Calculated properties

Formula  System  Theory  Remark  EB(Ir 4f7/2) (EF = 0, calibrated to one experimental line) [eV]  EB(Ir 4f7/2) − EB(substrate Ir 4f7/2) [eV]
adsorbate-free Ir(111)  surface Ir atom (bonded to 9 Ir, and to N of the adsorbate; 0.2 Å above the adsorbate-free surface's top heavy atom) beside reacted Co(CO)3(NO) (split into C2CoNO3 (on Ir) and CO (on Ir)), adsorbed at an areal density of 0.98/nm²  RPBE ΔSCF on r²SCAN+rVV10 geometries  its lab check passed, but had no case like this; other products may be lower  60.85  0.05